Computed values

Formula & Symmetry & Case & Functional & Remark & Theoretical band gap [eV] & experimental value \\
\hline
InSb & - & (110) facet, film 14.1 angstroms in thickness & r2SCAN meta-GGA & - & 0.80 & bulk InSb (ZnS type, F-43m): band gap 0.17 eV (298 K) \\
InGaSSe & R3m, No. 160 & ultrathin sheet, N = 3 layers & PBE+D3 & - & 0.78 & - \\
TaNbFe4Al2 & R-3m & (11-20) surface, 4.2 Å film & DFT (PBEsol) & doubtful & 0.00 & - \\
Li$_2$ZnSi$_3$ & P3m1, No. 156 & - & DFT (PBEsol) & - & 0.00 & - \\